crystal  symmetry  functional  remark  enthalpy of mixing ΔH_mix from the P2/m end members AuNi3Sn4 and AuCo3Sn4 [meV per atom]
AuCo2NiSn4  P2/m, #10  PBE  doubtful: it includes the strain energy of another functional's geometry  -2.308